clean aluminum (111) surface, ordered monolayer of the sulfonic acid C4H10O3S (R-SO3H → RSO3* + ½ H2, R = butyl), 2-molecule cell, 4.15 molecules/nm² | BEEF-vdW on rev-vdW-DF2 geometries (remark: not checked against measurements) | work function of the uncoated surface: 4.27 eV
clean molybdenum (110) surface, ordered monolayer of C6H6O (R-OH → RO* + ½ H2, R = phenyl), 2-molecule cell, 4.09 molecules/nm² | rev-vdW-DF2 (remark: not checked against measurements) | work function of the uncoated surface: 4.85 eV
bare Nb(110), ordered monolayer of the thiol C12H26S (R-SH → RS* + ½ H2, R = dodecyl), 3.72 molecules per nm², 2 per cell | optB88-vdW on rev-vdW-DF2 geometries (remark: not checked against measurements; noisy by about 0.05 eV) | work function of the uncoated surface: 4.71 eV
clean platinum (111) surface, ordered monolayer of the phosphonic acid C18H39O3P (R-PO(OH)2 → RPO3H* + ½ H2, R = octadecyl), 1-molecule cell, 5 molecules/nm² | r²SCAN+rVV10 on rev-vdW-DF2 geometries (remark: not checked against measurements) | work function of the uncoated surface: 5.84 eV
clean RuO2(110), ordered monolayer of the thiol C4H10S (R-SH → RS* + H*, R = butyl, H* on a surface anion), 2-molecule cell, 5.1 molecules/nm² | optB88-vdW on rev-vdW-DF2 geometries (remark: not checked against measurements; r2SCAN+rVV10's magnetism here may be an artefact; noisy by about 0.05 eV) | work function of the uncoated surface: 5.75 eV
bare Ir(111), ordered monolayer of the alcohol C4H10O (R-OH → RO* + ½ H2, R = butyl), 4.49 molecules per nm², 2 per cell | rev-vdW-DF2 (remark: not checked against measurements) | work function of the uncoated surface: 5.79 eV
clean copper (110) surface, ordered monolayer of the amine C18H39N (R-NH2 → RNH2*, R = octadecyl), 1-molecule cell, 5.58 molecules/nm² | optB88-vdW on rev-vdW-DF2 geometries (remark: not checked against measurements; noisy by about 0.05 eV) | work function of the uncoated surface: 4.77 eV
clean ZrN(100), ordered monolayer of the thiol C10H5F17S (R-SH → RS* + ½ H2, R = 1H,1H,2H,2H-perfluorodecyl), 2-molecule cell, 3.82 molecules/nm² | optB88-vdW on rev-vdW-DF2 geometries (remark: not checked against measurements; noisy by about 0.05 eV) | work function of the uncoated surface: 2.70 eV
bare tetragonal W2N(001), of the β-Mo2N type, ordered monolayer of the thiol C12H26S (R-SH → RS* + ½ H2, R = dodecyl), 3.64 molecules per nm², 2 per cell | r²SCAN+rVV10 on rev-vdW-DF2 geometries (remark: not checked against measurements) | work function of the uncoated surface: 3.92 eV
bare Ag(111), ordered monolayer of the carboxylic acid C7H6O2 (R-COOH → RCOO* + ½ H2, R = phenyl), 4.63 molecules per nm², 2 per cell | optB88-vdW on rev-vdW-DF2 geometries (remark: not checked against measurements; noisy by about 0.05 eV) | work function of the uncoated surface: 4.79 eV